| crystal | functional | remark | formation energy taking CH$_{4}$(g), NH$_{3}$(g) and H$_{2}$(g) as reference states [eV] |
|---|---|---|---|
| CH$_{3}$C(CH)N(ads) on NiAl(110) with Al/Ni termination | RPBE//rev-vdW-DF2 | the same calculation in rev-vdW-DF2 missed its lab check | 4.56 |